SrTiO3 [Pm-3m] (cubic perovskite structure, in tension along [111], other stresses relaxed) was studied in DFT-r2SCAN (remark: in r2SCAN the structure is unstable, or nearly so, even before it's strained; run without spin, though a magnetic state lies lower at the highest stress), where its transverse strain perpendicular to the loading direction and to [1-10] at 30% tensile strain equals -4.4 %, its transverse strain perpendicular to the loading direction and to [1-10] at 32.5% tensile strain equals -4.6 %, its transverse strain perpendicular to the loading direction and to [1-10] at 35% tensile strain equals -4.7 %, its transverse strain perpendicular to the loading direction and to [1-10] at 37.5% tensile strain equals -4.9 %, its transverse strain perpendicular to the loading direction and to [1-10] at 40% tensile strain equals -5.0 % and its transverse strain perpendicular to the loading direction and to [1-10] at 42.5% tensile strain equals -5.1 %.
Within DFT-r2SCAN, Al [Fm-3m] (uniaxial tension along [111] superimposed on a constant hydrostatic pressure of 4 GPa, other stress components relaxed, stress and strain relative to the hydrostatic state) (remark: past the first instability in r2SCAN) is found to have a transverse strain perpendicular to the loading direction and to [1-10] at 17.5% tensile strain of -2.8 %, a transverse strain perpendicular to the loading direction and to [1-10] at 20% tensile strain of -3.0 %, a transverse strain perpendicular to the loading direction and to [1-10] at 22.5% tensile strain of -3.2 %, a transverse strain perpendicular to the loading direction and to [1-10] at 25% tensile strain of -3.4 %, a transverse strain perpendicular to the loading direction and to [1-10] at 27.5% tensile strain of -3.5 % and a transverse strain perpendicular to the loading direction and to [1-10] at 30% tensile strain of -3.7 %.
C [Fd-3m] (uniaxial tension along [100] superimposed on a constant hydrostatic pressure of 4 GPa, other stress components relaxed, stress and strain relative to the hydrostatic state) was studied in DFT-r2SCAN, where its transverse strain ε_[010] under an applied tensile strain of 1% equals -0.1 %, its transverse strain ε_[010] under an applied tensile strain of 2.5% equals -0.2 %, its transverse strain ε_[010] under an applied tensile strain of 5% equals -0.4 %, its transverse strain ε_[010] under an applied tensile strain of 7.5% equals -0.5 %, its transverse strain ε_[010] under an applied tensile strain of 10% equals -0.6 % and its transverse strain ε_[010] under an applied tensile strain of 12.5% equals -0.5 %.
An ordered alloy with Ge substituting for 1 of 2 Si atoms in Si [Fd-3m] (SiGe (F-43m), uncharged cell, stretched in the [111] direction with all other strains free to relax) was studied in DFT-r2SCAN, where its transverse strain perpendicular to the loading direction and to [1-10] at 15% tensile strain equals -1.2 %, its transverse strain perpendicular to the loading direction and to [1-10] at 17.5% tensile strain equals -1.3 %, its transverse strain perpendicular to the loading direction and to [1-10] at 20% tensile strain equals -1.4 % and its transverse strain perpendicular to the loading direction and to [1-10] at 22.5% tensile strain equals -1.5 %.
MoSi2 [I4/mmm] (C11b, compression ∥ [100], all other σij = 0) was studied in DFT-r2SCAN, where its transverse strain ε⊥ orthogonal to [010] and the load under an applied compressive strain of 0.8% equals 0.1 %, its transverse strain ε⊥ orthogonal to [010] and the load under an applied compressive strain of 2% equals 0.3 %, its transverse strain ε⊥ orthogonal to [010] and the load under an applied compressive strain of 4% equals 0.6 %, its transverse strain ε⊥ orthogonal to [010] and the load under an applied compressive strain of 6% equals 0.9 %, its transverse strain ε⊥ orthogonal to [010] and the load under an applied compressive strain of 8% equals 1.3 % and its transverse strain ε⊥ orthogonal to [010] and the load under an applied compressive strain of 10% equals 1.7 %.
Within DFT-r2SCAN, an ordered alloy with Si substituting for 1 of 8 Al atoms in AlN [P63mc] (WZ structure, P3m1 Al7SiN8 cell, charge state q = 0, tension ∥ [0001], other σij = 0) (remark: run without spin, though a magnetic state lies lower at the highest stress) is found to have a transverse strain ε_[2-1-10] under an applied tensile strain of 1% of -0.2 %, a transverse strain ε_[2-1-10] under an applied tensile strain of 2.5% of -0.6 %, a transverse strain ε_[2-1-10] under an applied tensile strain of 5% of -1.0 %, a transverse strain ε_[2-1-10] under an applied tensile strain of 7.5% of -1.4 %, a transverse strain ε_[2-1-10] under an applied tensile strain of 10% of -1.6 % and a transverse strain ε_[2-1-10] under an applied tensile strain of 12.5% of -1.8 %.
Within DFT-r2SCAN, Pd [Fm-3m] (tensile axis ∥ [110], all other σij = 0) (remark: a lower, probably false magnetic state was set aside; run without spin, though a magnetic state lies lower at the highest stress) is found to have a transverse strain perpendicular to the loading direction and to [001] at 1% tensile strain of 0.0 %, a transverse strain perpendicular to the loading direction and to [001] at 2.5% tensile strain of 0.1 %, a transverse strain perpendicular to the loading direction and to [001] at 3.8% tensile strain of 0.4 %, a transverse strain perpendicular to the loading direction and to [001] at 4.4% tensile strain of 0.6 %, a transverse strain perpendicular to the loading direction and to [001] at 5% tensile strain of 0.9 % and a transverse strain perpendicular to the loading direction and to [001] at 7.5% tensile strain of 1.4 %.
Ta [Im-3m] (under [111] uniaxial compressive stress) was studied in DFT-r2SCAN, where its lateral strain ε_lat parallel to [1-10] at 0.8% axial shortening equals 0.3 %, its lateral strain ε_lat parallel to [1-10] at 2% axial shortening equals 0.7 %, its lateral strain ε_lat parallel to [1-10] at 4% axial shortening equals 1.5 %, its lateral strain ε_lat parallel to [1-10] at 6% axial shortening equals 2.5 % and its lateral strain ε_lat parallel to [1-10] at 8% axial shortening equals 3.3 %.